Crystal, Symmetry, System, Theory, Electron work function [eV]
Ti-Ta-Co compound Ti5TaCo6, -, "film, in (010) orientation,, about 12 Å thick ({110} on the underlying cubic axes)", PBEsol, 4.16
Ru-Pt compound RuPt8, I4/mmm, "(110) surface plane, 17.6 Å film", GAM, 5.37